PBEsol+DMFT run on Mn3FeB4 (Pm) finished: maximum long-time d-shell magnetic moment in the paramagnetic phase = 1.293 μ_B, maximum short-time (τ = 0) d-shell moment = 2.261 μ_B, m*/m_band = 2.783
PBEsol+DMFT run on SrMn2Sn2 (I4/mmm) finished: maximum long-time d-shell magnetic moment in the paramagnetic phase = 3.466 μ_B, maximum short-time (τ = 0) d-shell moment = 3.613 μ_B
PBEsol+DMFT run on V3CN2 (Ima2) finished: maximum long-time d-shell magnetic moment in the paramagnetic phase = 0.090 μ_B, maximum short-time (τ = 0) d-shell moment = 1.700 μ_B, m*/m_band = 1.202
PBEsol+DMFT run on In2NiAgAu2 (#115) finished: maximum long-time d-shell magnetic moment in the paramagnetic phase = 0.363 μ_B, maximum short-time (τ = 0) d-shell moment = 1.019 μ_B, m*/m_band = 1.723
PBEsol+DMFT run on InTi2 (#194) finished: maximum long-time d-shell magnetic moment in the paramagnetic phase = 0.472 μ_B, maximum short-time (τ = 0) d-shell moment = 1.698 μ_B, m*/m_band = 1.377
PBEsol+DMFT run on TiNb3CN2 (#44) finished: maximum long-time d-shell magnetic moment in the paramagnetic phase = 0.108 μ_B, maximum short-time (τ = 0) d-shell moment = 1.674 μ_B, m*/m_band = 1.113
PBEsol+DMFT run on TiYLa2 (#47) finished: maximum long-time d-shell magnetic moment in the paramagnetic phase = 0.504 μ_B, maximum short-time (τ = 0) d-shell moment = 1.741 μ_B, m*/m_band = 1.173
PBEsol+DMFT run on W2Ti (#227) finished: maximum long-time d-shell magnetic moment in the paramagnetic phase = 0.000 μ_B, maximum short-time (τ = 0) d-shell moment = 1.592 μ_B, m*/m_band = 1.065